Computed values

| Compound | Space group | System | Functional | Remark | Result |
|---|---|---|---|---|---|
| NbPd9Al2 | P4/mmm | neutral Al vacancy, 48-atom cell | mTASK | - | density of states within about 0.4 eV of the Fermi energy 0.497 states/eV per atom |
| Ga₂AuPt | P3̄m1 | Si_{Ga}, doped with 16.7% silicon | r²SCAN | - | a 3.896 angstrom; cell length c 5.380 angstrom; doped-site bond distance d_avg, averaged over the 6 nearest neighbours 2.541 angstrom; relative variation of the volume per atom -1.133 % |
| Ni₃PtY₂Si₄ | P4̄m2 | - | r2SCAN+rVV10 | - | density of states within about 0.4 eV of the Fermi energy 0.439 states/eV per atom |
| VZr₂S₄Te₂ | Cm | - | HSE06+D3(BJ) | - | density of states within about 0.4 eV of the Fermi energy 0.222 states/eV per atom; spin polarization around the Fermi energy 32.09 %; maximum spin magnetic moment on a single atom 1.733 μ_B |
| CaRh2 | Fd-3m | neutral Rh vacancy, 24-atom cell, Ca-rich | r²SCAN | - | E_f 0.78 eV |
| MoW₃Se₂Te₆ | P3m1 | Heᵢ⁰, 36-atom cell, μi = μi(pure element) | rev-vdW-DF2 | - | E_f 0.75 eV |
| Al₉PtMoW | P312 | Sn_{Al} (site 4 of 4), sublattice concentration 1/27 | r²SCAN | - | a 4.956 angstrom; cell length c 8.651 angstrom; doped-site bond distance d_avg, averaged over the 12 nearest neighbours 2.828 angstrom; relative variation of the volume per atom 1.710 % |
| Cu₂USr₂S₅ | C2/m | (010) slab, slab thickness = 3.9 Å | PBEsol+U | - | total magnetic moment per atom 0.20 Bohr magnetons per atom |
| TaCoP | Pnma | - | GGA-PBEsol | - | density of states within about 0.4 eV of the Fermi energy 0.669 states/eV per atom |
| Al₅NiRh₂Ru₂ | - | (110) surface slab, thickness t ≈ 8 Å | HSE | - | calculated electronic band gap 0.00 eV |
| RhMo₅Nb₆ | Immm | - | GGA-PBEsol | - | enthalpy of formation -0.19 eV per atom |
| Cu2BiO4 | C2/c | Sb substituting for Bi, 1 in 4 | HISS | - | net spin magnetic moment per cell 6 μ_B; maximum spin magnetic moment on a single atom 0.747 μ_B |
| Ca2CoCuN2 | Pmmm | - | TM | - | maximum spin magnetic moment on a single atom 1.296 μ_B |
| Ru₂LaSi₂N | I4/mmm | Ge_{Si}, doped with 10% germanium | r²SCAN | - | a 4.109 angstrom; cell length c 11.49 angstrom; average distance from the dopant atom to the nearest neighboring atom 1.868 angstrom; relative variation of the volume per atom 0.859 % |
| Sc3ZnN2 | P63/mmc | In substituting for Zn, 1 in 8 | MS-PBEl | - | density of states within about 0.4 eV of the Fermi energy 0.437 states/eV per atom |
| CdNaAs | Pnma | (001) slab, slab thickness = 12.0 Å | r2SCAN+rVV10+SOC | doubtful: it includes the strain energy of another functional's geometry | surface energy per unit area 0.63 J m⁻² |